Calculations on the reaction Ru(chd)(CO)3 → Ru(chd)(CO)2* + CO (Ru(chd)(CO)3 = tricarbonyl(1,3-cyclohexadiene)ruthenium) at a full inhibitor layer of (dimethylamino)trimethylsilane (bound by SiMe3(NMe2) + H* → SiC3H9* + C2H7N; 0.7 per nm²) on methylated a-SiO2 (SiOCH model) with 2.8 Si-CH3 and 1.4 OH per nm² (1.45 nm² cell) with r²SCAN+rVV10 (remark: one patch of a glass that a learned potential made; the slab may have a lower form) yield a reacting Ru-O distance at the transition state of 2.81 Å and a reacting Ru-C distance at the transition state of 2.99 Å.